Computed values

ZrNi4In (F-43m) | r2SCAN | mean-field ordering temperature 7.5 K | Weiss temperature 7.5 K | magnon bandwidth 96 meV
Pd6B (C2/c) | r2SCAN | volume per atom 14 Å³ per atom